Calculated properties

[ωB97M-V/SMD//B3LYP-D4] aqueous-phase reaction of H3PO4 with the cyclic silicon nitride cluster SiF2NH(SiH2NH) that breaks the Si–N bond of SiF2-NH, 3 further explicit waters, etchant at 1 mol/L, an alternative to the lowest path found, associative path (remark: this method missed its lab check; ωB97M-V's Si-N barriers are far below those from measured etch rates): free energy of activation ΔG_act (25 °C, max. rise from reactants or any prior minimum) = 34.7 kJ/mol
[r2SCAN on HSE06 geometries] germanium (Ge), H in an interstitial position, at the measured lattice, charge 0, spin 1/2, about D3d symmetry, nucleus: Ge with 4 Ge at 2.43 to 2.45 Å, 3.71 Å from the atom with the most spin, mean of 6 alike (remark: this charge is never the stable one; probably depends on the cell's size; the isotropic part lacks core polarization): ⁷³Ge Fermi contact hyperfine interaction = -12.5 MHz, ⁷³Ge dipolar hyperfine constant T (A∥ = a_iso + 2T) = 0.26 MHz
[PBE0-D3(BJ)//ωB97X-D3(BJ)] formation of MoH(OH)Br4 from MoBr4 and H2O by gas-phase oxidative addition (remark: the same calculation in ωB97M-V missed its lab check on activation energies): transition-state enthalpy relative to the separated reactants at 298 K for the triplet pathway = 247.7 kJ/mol
[r2SCAN molecular dynamics] Si0.5Ge0.5(100)-p(2×2) (clean, buckled dimers), one impact of a neutral 15 eV Ar atom, incident along the normal, aimed at a point 0.1 Å from the middle of the widest gap between the top atoms, on a line that passes 0.51 Å from Ge 2.9 Å below the top and 1.52 Å from Ge 4.3 Å below the top, slab at 0 K (remark: not checked against measurements; one trajectory, not a mean): reflected Ar kinetic energy = 5.35 eV, scattered Ar energy normalized to its incident energy = 35.7 %, final polar angle of the scattered Ar atom relative to the surface normal = 27 deg, change in flight direction of the Ar projectile on reflection = 153 deg
[HSE06-D3(BJ)//r2SCAN+rVV10] otherwise H-covered diamond(110), reaction C2H4(g) → C2H4* (addition to dangling bonds; one C atom bonds to each site) at two top atoms that face each other across a trough (bare C and bare C), 1.07 nm² cell (remark: not checked against measurements): E_ads of the unreacted molecule (negative = bound) = -0.19 eV, E_rxn (product vs. separated reactants) = -3.90 eV
[PBEsol ΔSCF on r2SCAN+rVV10 geometries] hydroxylated β-Ga2O3(010) surface with 5.8 terminal and 5.8 bridging OH groups per nm², C atom (in C4H10Ga; bonded to 2 H, C and Ga; C-C 1.53 Å, C-Ga 1.99 Å) of the adsorbed product of the step O-H* + GaEt3 → O-GaEt2* + C2H6, coverage 0.73 per nm² (remark: its lab check passed, but had no case like this; the product may have lower forms): C 1s BE (vs. E_vac of the adsorbate-free surface, one-point calibration to experiment) = 289.09 eV
[DFT (r2SCAN)] amorphous In-Zn oxide (In:Zn = 1:2), O atom (bonded to 2 In and 2 Zn; 3.36 Å from the defect) (the higher in shift of 2 such) at an O vacancy (charge +2; the missing O was bonded to 2 In and 2 Zn; nearest metals Zn at 2.3 Å, Zn at 2.3 Å, In at 2.7 Å, In at 3.0 Å and Zn at 3.0 Å) (remark: not checked against measurements; a learned potential made the glass; without the cell's charged background, about 0.2 eV higher per unit of positive charge; with the core hole its sign may differ): initial-state O 1s core-level binding energy shift relative to the O average in the defect-free film = 0.18 eV, initial-state contribution to the O 1s binding energy shift, referenced to the same atom with no defect present = 0.03 eV
[G0W0 from r2SCAN + r2SCAN+rVV10 relaxation energies] α-molybdic anhydride (Pnma), B substituting for Mo (remark: the host's gap is unsure; the carriers probably lie mostly on the host's atoms; not converged with the cell's size; not checked against measurements): ε(0/-) − Ev = 2.44 eV
[LC-ωPBE] N_2O≡Si dangling bond near the Si(001)/Si2N2O interface, 3.4 Å into the amorphous Si2N2O from interface 2, total charge 0, reaction: Si• + HF → Si-F + H (remark: one path at one site in one model; the released atom ends up bonded, not free; an end point may not be fully relaxed; not checked against measurements): FS energy referenced to the separated reactants, neutral dangling bond and gas-phase HF = -0.78 eV
[binary-encounter-Bethe (BEB) theory on G0W0 levels//ωB97X-D3(BJ)] gaseous NFCl2, name: dichlorofluoroamine (remark: not checked against measurements): electron-impact TICS at 100 eV = 9.09 Å², electron-impact TICS at 200 eV = 7.49 Å², electron-impact TICS at 500 eV = 4.53 Å², electron-impact TICS at 1000 eV = 2.78 Å²
[HSE06 ΔSCF on r2SCAN+rVV10 geometries] α-cristobalite SiO2(101) with 4.9 single silanols per nm², Si atom (in C4H12NO3Si; bonded to H, O and N, and to O of the surface) of the adsorbed product of the step O-SiH2(NHtBu)* + O3 → O-SiH(NHtBu)(OOOH)* (earlier: SiH2(NHtBu)2 binds at O-H and loses NHtBu as tBuNH2), coverage 0.61 per nm² (remark: not checked against measurements; the product may have lower forms): core-level Si 2p3/2 binding-energy shift (relative to Si bonded to 2 H and 2 N in gaseous SiH2(NHtBu)2) = 1.62 eV
[r2SCAN+rVV10//rev-vdW-DF2] the reaction SiI3* → SiI2* + I* on Si-terminated C49-TiSi2(021) (axes a < c < b) (remark: not checked against measurements; the surface itself rearranges; an adsorbate has partly split): surface reaction energy ΔE, each adsorbate in its own cell = -0.64 eV